Computed values

| crystal | space group | method | remark | enthalpy of formation [eV/atom] |
|---|---|---|---|---|
| Sr4Ag2Cu2Bi3As | Imm2 | r2SCAN | - | -0.7 |
| Pb4Cd3Te3Se4 | Cm, monoclinic | SevenNet-l3i5 (machine-learned potential) | - | -0.4 |
| Ir2Ni8Zn | C2/m, monoclinic | HSE06 | doubtful: it includes the strain energy of another functional's geometry | 0.1 |
| Lu4Pd3PtSi4 | C2, monoclinic | PET-MAD-S 1.6 (machine-learned potential) | - | -1.0 |
| Mg3LaAl8 | P3m1, trigonal | SG4 | - | -0.1 |
| Al2Se2S | P1, triclinic | rev-vdW-DF2 | doubtful: it includes the strain energy of another functional's geometry | -1.0 |
| BaIrO2 | Cmcm, orthorhombic | MACE-MPA-0 (machine-learned potential) | - | -1.6 |
| ScCu2Si | Cmcm, orthorhombic | WC | doubtful: it includes the strain energy of another functional's geometry | -0.5 |
| CoTi2S4 | C2/m, monoclinic | HSE06 | doubtful: it includes the strain energy of another functional's geometry | -1.2 |
| Mg2SbAs3 | Cmc21, orthorhombic | LDA | doubtful: it includes the strain energy of another functional's geometry | -0.2 |
| Sc4AsTe3 | I4/mmm, tetragonal | LDA | doubtful: it includes the strain energy of another functional's geometry | -1.3 |
| SrZn2F6 | P-31m, trigonal | PBEsol | - | -2.8 |